DFT results

formula  symmetry  theory  result
Ga2In2SbAs3  P3m1  PBEsol  elastic constant C33 120.1 GPa; elastic constant C44 24.06 GPa; Poisson's ratio (Hill average) 0.280; Vickers hardness (empirical estimate) 4.410 GPa; longitudinal speed of sound in a polycrystal 4.158 km/s; transverse speed of sound in a polycrystal 2.299 km/s
Ir2CaSiGe  I4mm  PBEsol  elastic constant C33 222.5 GPa; elastic constant C44 73.36 GPa; Drude plasma energy (mean over directions) 4.350 eV; Drude plasma energy (in the basal plane) 3.969 eV; Drude plasma energy (along c) 5.027 eV; resistivity times mean free path, ρλ (mean over directions) 17.78 10⁻¹⁶ Ω m²
Mo2BSi  P63/mmc  PBEsol  elastic constant C33 299.3 GPa; elastic constant C44 224.9 GPa; Poisson's ratio (Hill average) 0.303; longitudinal speed of sound in a polycrystal 7.171 km/s; transverse speed of sound in a polycrystal 3.809 km/s; elastic Debye temperature 541.3 K
CaNb2Pt2  I4/mmm  PBEsol  elastic constant C33 219.2 GPa; elastic constant C44 14.73 GPa; Poisson's ratio (Hill average) 0.453; longitudinal speed of sound in a polycrystal 3.806 km/s; transverse speed of sound in a polycrystal 1.114 km/s; elastic Debye temperature 138.8 K